DFT results

- YF3(010), top Y atom (originally bonded to 8 F) carrying 1 PMe3, 1.66 nm² cell: r2SCAN+rVV10 Bader charge q of the yttrium atom 2.37 e, total ligand charge by Bader partitioning 0.13 e, Y atom outward displacement 0.11 Å, shortest surface bond of the Y atom 2.28 Å, Nb(Y–surface), remaining 8